First-principles data

At the PBE0-D3(BJ)//ωB97X-D3(BJ) level, gas-phase NbO$_2$Br fragmenting into NbO$_2$ and atomic bromine (remark: not checked against measurements) shows a bond dissociation energy at 0 K of 4.05 eV.